Formula; Symmetry; Functional; B0 [GPa]
LaSiC6; No. 10; r2SCAN+D4; 132